Calculated properties

r2SCAN+rVV10 run on Nb3As4 (space group Cm) finished: atomic volume = 17.7 Å³/atom
DFT-r2SCAN run on MgScHfTiO6 (space group R3), (01-12) face (remark: may be polar) finished: surface formation energy = 1.39 J/m²
DFT-r2SCAN run on LiBa2BrO6 (space group Fm-3m), (111) face finished: IP = 4.57 eV
DFT-PBEsol run on TiNb2Fe4Al (space group P4/mmm) finished: ρ = 7.81 g/cc, formation energy ΔEcp relative to the most competing phases = 46 meV/atom, density of states at the Fermi level = 0.57 per eV per atom
r2SCAN+U+rVV10 run on FeZrF7 (space group P-1) finished: ρ = 4.18 g/cc, formation energy ΔEcp relative to the most competing phases = 20 meV/atom
PBEsol+DMFT at 600 K with a fixed double counting run on CoIr7 (space group Fm-3m) finished: magnetic-ion share of the DMFT DOS at the gap edge where that share is smaller (0 if gapless or if a wide band sets the gap) = 0.00 %
r2SCAN+rVV10 run on Pd2Ir2S5 (space group P-1) finished: formation energy from the elements = -0.39 eV atom⁻¹
DFT-r2SCAN run on Ti4Mn3Fe (space group Im-3m) finished: magnetization M = 0.41 μ_B/atom
DFT-r2SCAN run on InAl3O6 (space group P21/c) finished: magnetization M = 0.00 μ_B/atom
DFT-r2SCAN run on Pd21Ag7Si12 (space group P-1), spin-unpolarized finished: computed band gap Eg = 0.00 eV
DFT-r2SCAN run on CaNb2O4 (space group Pbcm), element: Li finished: Li insertion capacity = 46 mAh/g
DFT-r2SCAN run on D03 Fe3Ni, (110) face finished: work function = 4.82 eV
DFT-r2SCAN run on Na3HgBiO (space group Cmcm) finished: ρ = 6.20 g/cc, formation energy ΔEcp relative to the most competing phases = 98 meV/atom, crystal binding energy relative to isolated atoms = 2.22 eV atom⁻¹, density of states at the Fermi level = 0.13 per eV per atom
DFT-r2SCAN run on KSr7Ti5V3N16 (space group P4mm) finished: magnetization M = 0.01 μ_B/atom
r2SCAN+rVV10 run on Sc2Ge2Te5 (space group P21/m) finished: ρ = 5.49 g/cc, formation energy ΔEcp relative to the most competing phases = 17 meV/atom, crystal binding energy relative to isolated atoms = 4.04 eV atom⁻¹
r2SCAN+rVV10 run on CoGaSn2Sb3 (space group Cm) finished: atomic volume = 25.2 Å³/atom